First-principles data

At the transition-state theory on HSE06-D3(BJ)//r2SCAN+rVV10 with a ωB97M-V cluster correction level, the reaction O-H* + Ge2H6 → O-GeH3* + GeH4 (first ligand exchange; GeH3 = germyl) on low-cristobalite SiO2(101) carrying 4.9 single (Q³) SiOH groups per 100 Å² (simulation box cross-sectional area: 1.63 nm2) (remark: r2SCAN+rVV10 missed its lab check on barriers) shows a common logarithm of the rate coefficient in s⁻¹ for reaction from the adsorbed state at T = 300 °C of -6.0 and a common logarithm of the rate coefficient in s⁻¹ for reaction from the adsorbed state at T = 400 °C of -3.4.

According to HSE, silicon incorporated on the indium sublattice in tetragonal InAlP2 (P-4m2, no. 115) (remark: this method missed its lab check) has a highest stable charge state of 1 e and a lowest stable charge state q of 0.00 e.

According to r²SCAN, Ti interstitial in a-Al3O3N (net charge +4, mean of per-cell minimum-energy sites) (remark: this method missed its lab check; a learned potential made the glass) has a NN distance around Ti of 1.83 Å.

At the rev-vdW-DF2 level, the band of the antisymmetric Ru-C stretch of CH2 bonded to three Ru (mixed with the twist of CH2 bonded to three Ru; the higher in wavenumber of 2 such; one mode per cell) at the reacting site after the step Me* → CH2* + H* (earlier: Me is adsorbed alone) on clean Ru(0001) (computational cell 1.0 nm² in area) (remark: such values missed their lab check in r2SCAN+rVV10; the product may have lower forms) shows a harm. freq. of 370 1/cm.

At the ωB97M-V/C-PCM//B3LYP-D4 level, the Si(OSiH3)2F-OSiH3 + H2O Si-O bond-cleavage step in water with CH3COOH help, on a cluster model of SiO2 (associative pathway, 3 additional explicit waters, etchant concentration 1 mol/L) (remark: this method missed its lab check; the change with temperature is unreliable) shows a common logarithm of the transition-state theory (TST) rate per bond per second in 1 molar etchant at 80 °C of -0.2.

According to rev-vdW-DF2, the band of the C-C stretch of CH2 bonded to two C (mixed with the bend of CH bonded to two C and Ru; C-C stretch of CH bonded to two C and Ru; one mode per cell) at the reacting site after the step Ru(chd)(CO)3 → Ru(chd)(CO)2* + CO (chd = 1,3-cyclohexadiene) on β-Si3N4(0001) with 6.0 NH2 and 6.0 NH per nm² (1.5 nm² cell) (remark: such values missed their lab check in r2SCAN+rVV10; the product may have lower forms) has a harm. freq. of 870 1/cm.

According to HSE06+D3(BJ)//r2SCAN+rVV10, Ga/1T-SnS2 monolayer (single adatom) (remark: the same calculation in r2SCAN+rVV10 missed its lab check on metal adatoms; the program warned about an electronic state; may depend on the cell and k-mesh) has an energy change on adsorbing an isolated atom on the surface (negative if bound) of -2.299 eV.

According to RPBE//r2SCAN+rVV10, the etch step H(g) → H (on the site's own Ge), with the surface's Ge-Si and Ge-Cl parted, and Si-Cl formed (the first reaction of H• near the Ge-Si back bond of (*Si)GeCl3; once the site has reacted with 2 Cl2) on Si0.5Ge0.5(100)-(2×1), with one Cl on each dimer atom (at a site where one Ge atom starts bonded to Cl at 2.17, Cl at 2.17, Cl at 2.17, Si at 2.52 Å, 1.22 nm² cell) (remark: not checked against measurements; includes the strain of a crowded layer; one random arrangement of the alloy) has an adsorption energy of the unreacted molecule (negative = exothermic) of 0.09 eV.

At the r2SCAN+rVV10//rev-vdW-DF2 level, atomic C adsorbed on Co/Si-terminated CoSi(100) precovered with 3.4 CO per nm² (1.17 nm² cell) (remark: the same calculation in rev-vdW-DF2 missed its lab check on clean surfaces; the surface itself rearranges; the slab's lower magnetic state isn't used) shows a formation energy (reference species: CH4(g), H2(g)) of 2.73 eV and a shift in adsorption energy vs. the clean surface (positive if weaker) of -0.05 eV.

At the ωB97M-V/SMD//B3LYP-D4 level, the aqueous oxidation of the Si-Ge bond of SiH2-Ge on an edge of a ten-atom cage cut from silicon and capped with H, as on a (100) face, with Si elsewhere (a cluster model of SiGe) by HO2⁻ (1 M etchant, +3 explicit H2O, multi-step oxidation) (remark: this method missed its lab check; ωB97M-V's barriers for Ge and SiGe are far above those from measured etch rates) shows an electronic part (gas phase) of the Gibbs activation barrier at 25 °C of -122.9 kJ mol⁻¹, an implicit-solvent correction to the activation free energy at 25 °C of 111.2 kJ mol⁻¹, a zero-point correction to the Gibbs free energy barrier at 25 °C of 4.2 kJ mol⁻¹, a thermal enthalpy contribution to ΔG‡ at 25 °C of 2.0 kJ mol⁻¹ and an entropic barrier −TΔS‡ at 25 °C of 51.3 kJ mol⁻¹.

At the harmonic transition-state theory on rev-vdW-DF2 level, the reaction SiI* + H* → HI* + Si* on Si-terminated TaSi2(10-12) precovered with 7.9 Si per nm² (slab area 1.53 × 10⁻¹⁴ cm² per cell) (remark: this method missed its lab check on clean surfaces' barriers) shows a lg(k_rev/s⁻¹) at 300 °C, site-normalised, unit coverages of 12.2.

At the r2SCAN+rVV10//rev-vdW-DF2 level, the reaction Rh(CH2CHCHCH2)(Cp)* → Rh(CH2CHCHCH2)* + (Cp)* on Rh(111) precovered with 7.6 CO per nm² (slab area 1.57 × 10⁻¹⁴ cm² per cell) (remark: the same calculation in rev-vdW-DF2 missed its lab check on clean surfaces' barriers; the slab's lower magnetic state isn't used) shows an E_TS relative to the gas-phase reactant of -3.02 eV and a ΔΔE_TS (covered − clean, each vs. gas phase) of 0.26 eV.

At the PBEsol on HSE06 geometries level, a Si dangling bond (backed by three Si) (charge -1; 0.4 Å into the Si from the Si/SiO2 interface at the channel's lower face; nearest its centre are Si at 0.0 Å, Si at 2.3 Å and Si at 2.4 Å) in a stack of ZrO2/SiO2/(001) Si heterostructure (remark: atoms' shifts narrowly missed their lab check; one small model of the interface) shows a defect-induced initial-state ΔE_B(Si 2p) for one atom at a distance of 0.0 Å from the defect center of -0.90 eV, a defect-induced initial-state ΔE_B(Si 2p) for one atom at a distance of 2.3 Å from the defect center of -0.35 eV, an initial-state Si 2p core-electron binding energy shift (ΔCEBE) induced by the defect on one atom lying 2.4 Å from its centre, the lower in value of 2 classes at that radius of -0.50 eV, an initial-state Si 2p core-level shift (CLS) in binding energy due to the defect for a single atom at 2.4 Å from its centre (higher in value of 2 inequivalent sites there) of -0.33 eV, a defect-induced initial-state ΔE_B(O 1s) for one atom at a distance of 3.4 Å from the defect center of -0.23 eV and an initial-state O 1s core-electron binding energy shift (ΔCEBE) induced by the defect on one atom lying 3.5 Å from its centre, the lower in value of 2 classes at that radius of -0.37 eV.

According to RPBE on r2SCAN+rVV10 geometries, an MFM capacitor at V = 0 (film: Pca21 Hf0.5Zr0.5O2 (001), both electrodes: Mo (110)) (8 cation monolayers, chemically ordered alloy, epitaxially strained bcc Mo, ideal abrupt monodomain, nonpolar reference cubic fluorite, W substituted for the electrode metal in the plane next to the film at the top interface, P pointing toward the bottom, away from the top interface) (remark: not checked against measurements) has a shift of the top interface's electron barrier from the unmodified interface's of -0.06 eV.

At the RPBE//rev-vdW-DF2 level, a CoH(PF3)4 adsorbate on Si-terminated CoSi2(111) bearing 4.7 I atoms nm⁻² (slab area 1.49 × 10⁻¹⁴ cm² per cell) (remark: the same calculation in rev-vdW-DF2 missed its lab check on clean surfaces) shows an adsorbate binding energy (negative = attractive) of 0.27 eV and a shift in adsorption energy vs. the clean surface (positive if weaker) of 0.00 eV.

At the rev-vdW-DF2 level, CH3CHOH adsorbed on Mo(110) precovered with 2.3 acac per nm² (1.75 nm² cell, acac: acetylacetonate) (remark: this method missed its lab check on clean surfaces; the layer has a lower arrangement that the search missed; the clean surface's cell may differ in width) shows a shift in adsorption energy vs. the clean surface (positive if weaker) of 0.41 eV.

According to PBEsol on HSE06 geometries, ruthenium incorporated on the tin sublattice in rutile tin dioxide (P42/mnm, no. 136) (charge 0, spin 1, about D2h symmetry, nucleus: Sn with 6 O at 2.06 to 2.07 Å, 3.7 Å from the atom with the most spin, mean of 4 alike) (remark: the isotropic part lacks core polarization) has an a_iso(¹¹⁹Sn) of -25.2 MHz and an anisotropic ¹¹⁹Sn hyperfine coupling constant b (A∥ = a + 2b) of 0.52 MHz.

At the r²SCAN level, a Ga atom (bonded to 5 O; 3.30 Å from the defect) at interstitial H (charge -1; as H on metal; nearest metals Zn at 1.7 Å, Ga at 1.7 Å, Ga at 3.2 Å, Ga at 3.3 Å and Ga at 3.4 Å) in amorphous Ga-Zn oxide (Ga:Zn = 2:1) (remark: not checked against measurements; a learned potential made the glass; usually not the lowest form at this charge; includes a lasting rearrangement of the glass; without the cell's charged background, about 0.2 eV higher per unit of positive charge; with the core hole its sign may differ) shows an initial-state gallium 1s core-electron binding energy minus its mean value in the film without defects of -0.09 eV and a Ga 1s binding energy shift without final-state effects, relative to the same atom in the absence of the defect of -0.13 eV.

According to r2SCAN+rVV10, the band of the antisymmetric Hf-O stretch of OH bonded to two Hf (one mode per cell) at the reacting site after the step O-H* + HfI4 → O-HfI3* + HI on HfO2(-111) (monoclinic, hydroxylated, terminal OH 2.3/nm², bridging OH 2.3/nm²) (computational cell 1.3 nm² in area) (remark: not checked against measurements; the product may have lower forms; less sure, as it couples to atoms that were held) has an infrared band strength per cell for out-of-plane polarisation of 0.1 km/mol.

According to r2SCAN+rVV10, HfO2:(Y,H) in the polar Pca2₁ phase, 3.12% cation-site Y and 1.56% anion-site H (zero external stress, single Hf31YO63H SQS cell, concerted ferroelectric switching via tetragonal geometry) has a V_TS per cation of 33.26 Å^3 and a computed bandgap (at the transition state) of 5.11 eV.

According to GGA-PBEsol, randomly distributed substitutional Nb on Ta sites in cubic tantalum (Im-3m, no. 229) (12.0 for every 100 atomic sites of the perfect crystal) has a theoretical density of 16.1 g cm⁻³ and a volume dilatation referred to a perfect lattice of as many sites (uncertain by no less than 0.5 percentage points) of 0.1 %.

According to G0W0@ωB97X-D3(BJ)//ωB97X-D3(BJ), gaseous RuH2(CO)3 (name: tricarbonyldihydridoruthenium) (remark: not checked against measurements) has a binding energy of occupied level 13, counted from the highest, with levels of like energy grouped of 35.2 eV.

According to r2SCAN+rVV10, beryllium-doped ZrO2, monoclinic P21/c polymorph, 3.12% cation-site substitution, 1.56% of O sites vacant as compensation (polar-phase (001) in-plane lattice, ε_∥ = +2%, this phase in its lowest-energy epitaxial orientation, single quasirandom Zr31BeO63 supercell) has a mean interatomic distance from Be to its bonded neighbors of 1.571 Å.

According to PBE0-D3(BJ)/SMD//B3LYP-D4, the aqueous-phase oxidation of GeH2F-SiH3 (a cluster representing SiGe) at the Ge-Si bond by the HO2⁻ ion (1 M etchant, +3 explicit H2O, multi-step oxidation) (remark: this method missed its lab check; the vibrations don't confirm a saddle) has a Gibbs energy of the second transition state relative to the separated reactants (Si-O forms and Ge-O breaks, 25 °C) of 23.3 kJ/mol.